First-principles data

ordered Si0.5Ge0.5 (Ama2) / GFN1-xTB (tight binding) / cell volume per atom: 23.1 A^3/atom
L12 Pd3Ni / PET-OMat-S (machine-learned potential) / enthalpy of formation: 0.02 eV atom⁻¹
ScYN2 (C2/m) / PET-MAD-S 1.6 (machine-learned potential) / shear modulus (VRH average): 133.5 GPa / aggregate Young's modulus Y (VRH): 313.0 GPa
SnGe2SiO8 (Pm) / optB88-vdW / m_h* (harmonic average over directions): 1.466 m0